Calculated properties

At the r2SCAN level, hexagonal CrNi5 (P-62m) (remark: metallic, and in good metals electrons carry most of the heat) shows a bulk over shear modulus of 2.34, a longitudinal sound speed of 6.06 km/s, a transverse sound speed of 3.16 km/s, a mean sound speed of 3.54 km/s, a Debye temperature of 475 K and a minimum lattice thermal conductivity of 1.4 W/(m K). According to r2SCAN+U, monoclinic KMnH2BP2O9 (P2_1/c) has a bulk modulus of 53 GPa. According to r2SCAN, hexagonal Y10RuAl3 (P6_3/mmc) has a plasma frequency of 1.54 eV, a rms Fermi velocity of 1.80 ×10⁵ m/s, a resistivity times mean free path of 41.3 ×10⁻¹⁶ Ω m², a lowest plasma frequency of 1.33 eV, a highest plasma frequency of 1.64 eV and a resistivity times mean free path along best axis of 37.2 ×10⁻¹⁶ Ω m². At the r2SCAN shifted to the HSE06 gap level, monoclinic Be2Sn2AsP3 (C2) shows a refractive index at 589 nm (at 13° from a) of 3.43, a refractive index at 589 nm (along b) of 3.63 and a refractive index at 589 nm (at 13° from c) of 3.66. At the r2SCAN+U+rVV10 level, monoclinic KCoVCl6 (C2) shows an effective density of valence states at 300 K of 1.6e+20 per cm³, a distance to the next valence band of its spin of 0.05 eV and a distance to the valence top of the other spin of 0.54 eV. According to r2SCAN, rhombohedral Ba4PoO6 (R-3c) has a mean Bader basin volume (Ba) of 24.8 Å³, a mean Bader basin volume (Po) of 15.3 Å³ and a mean Bader basin volume (O) of 16.3 Å³. According to r2SCAN+U+rVV10, CsMnInCl4 (P21/m) has an electron mass (along a) of 0.61 m_e, an electron mass (along b) of 1.0 m_e and an electron mass (normal to the ab plane) of 12 m_e. At the r2SCAN level, tetragonal Ti8Ni3Ru (P4/mmm) shows a unscreened plasma energy of free electrons of 3.89 eV, a least unscreened plasma energy over polarisations of 2.62 eV, a lowest plasmon of 15.62 eV, a sunlight absorbed by an opaque piece of 40 %, a daylight through a 10 nm film of 18 % and a width of hyperbolic range of 0.00 eV.